compound; symmetry; case; method; remark; result
GeSi2O6; C2; +0.5% biaxial strain in the (001) plane; PET-OMat-S (machine-learned potential); -; cell volume per atom 13.7 Å³/atom
rhombohedral ordered In₂S₁.₅Se₁.₅; R32, No. 155; -; PBE; -; cell volume per atom 24.8 Å³/atom
half-Heusler SnPdHf; -; -; PBE; -; me* 0.50 m_e
trigonal Bi₃Ca₆Br₂Cl; P31m, No. 157; -; PBEsol; doubtful; harmonic average of the effective mass of holes over crystal directions 0.659 m_e